Simulation summary

We ran DFT (PBEsol) on the (10-10) facet of rhombohedral CMgN2 [R-3m, rhombohedral] (4.7 Å film) and found that its surface energy is 1.48 J/m2.
We ran r2SCAN meta-GGA on the (010) facet of orthorhombic NiPdTe [Pnma, orthorhombic] (5.6 Å film) and found that its surface energy is 0.91 J/m2.
When Va_Al^0 (site 1 of 5) in monoclinic Al5As5In2P2 [Cm, monoclinic] (42-atom cell, from the pure elements) is calculated with HSE06 hybrid DFT (remark: doubtful: it includes the strain energy of another functional's geometry), the formation energy is 5.26 eV.
We ran r2SCAN meta-GGA on the (110) facet of tetragonal CrN5Ti2Zr2 [I4mm, tetragonal] (4.4 Å film) (remark: not the ground state) and found that its theoretical band gap is 0.00 eV.
When As substituting for S (next to 1 Nb and 2 Ta) in TaNb2WS8 [Pmm2] (1 in 16) is calculated with rev-vdW-DF2, the density of states within about 0.4 eV of the Fermi level is 0.578 states/eV per atom.
When In2AlGaSe4 [P1] is calculated with DFT (PBEsol), the hole mass (harmonic mean over directions) is 0.301 m_e, the shear modulus (Hill average) is 12.26 GPa, the Young's modulus (Hill average) is 31.17 GPa, the highest zone-centre vibration of the computed cell is 371.8 cm⁻¹, the energy of mixing from InAlSe2 and InGaSe2 in the P-1 structure is 1.072 meV/atom and the Poisson's ratio (Hill average) is 0.271.
When monoclinic O2Ta [P2_1/c, monoclinic] is calculated with r2SCAN+D3(BJ)-ATM, the formation energy is -2.87 eV/atom.
When the (001) facet of GdFeO3-type BiMnO3 (5.4 Å film) is calculated with PBEsol+DMFT, the largest lasting moment of a d shell in the paramagnet is 3.896 μB and the largest instantaneous moment of a d shell is 3.979 μB.
When the (001) facet of orthorhombic Au2I4RbTl [I222, orthorhombic] (13.0 Å film) is calculated with HSE06 hybrid DFT, the ionization energy is 6.68 eV.
We ran PET-OMAD-S (machine-learned potential) on the (101) facet of tetragonal PtTe [P4_2/mmc, tetragonal] (6.8 Å film) and found that its surface energy is 0.51 J/m2.
We ran r2SCAN+D3(BJ) on Te_S (site 2 of 4) in monoclinic S8SnTiZr2 [P2/m, monoclinic] (1 in 16) and found that its substitution energy is 1.39 eV.
We ran DFT (PBEsol) on orthorhombic GaO4Ta [Pnc2, orthorhombic] and found that its formation energy is -2.48 eV/atom.